At the HSE06+D3(BJ) level, MoWSeS3 (Cm) shows a mixing energy relative to MoWSe4 and MoWS4 in the P-6m2 structure of 2.019 meV atom⁻¹.
At the optB88-vdW level, Mo2W2Se7S (Cm) (remark: doubtful: it includes the strain energy of another functional's geometry) shows a mixing energy relative to MoWSe4 and MoWS4 in the P-6m2 structure of 5.601 meV atom⁻¹.